1. Ta2LaGe2 in I4/mmm, no. 139: PBEsol V/N 20 A^3/atom